Calculations on the band of the antisymmetric C-H stretch of CH3 bonded to Al (6 modes per cell) at the reacting site after the step O-SiMe3* + [AlMe2(OiPr)]2 → O-Al2Me3(OiPr)2* + SiMe4 (earlier: SiMe3(NMe2) binds at O-H and loses NMe2 as HNMe2) on α-cristobalite SiO2(101) surface with 4.9 single silanol groups per nm² (1.6 nm² cell) with rev-vdW-DF2 (remark: such values missed their lab check in r2SCAN+rVV10; the product may have lower forms) yield an intensity-weighted centroid of the harmonic frequencies of 2988 cm⁻¹. Calculations on C_O-Nb_Hf in monoclinic hafnium oxide [P21/c] (in its lowest form at each charge) with r²SCAN (remark: the supercell may bias an open shell's anisotropy; not checked against measurements) yield a P_min (q = -2, EF at VBM), lowest principal value of the elastic dipole tensor Pij (P > 0 for expansion) of 3.1 eV, a middle principal elastic dipole moment at charge -2, Fermi level at VBM (sign convention: positive expands the crystal) of 5.9 eV and a highest principal component of the elastic dipole tensor, P_max (charge state -2, Fermi level at the valence band maximum, positive for expansion of the host) of 13.8 eV.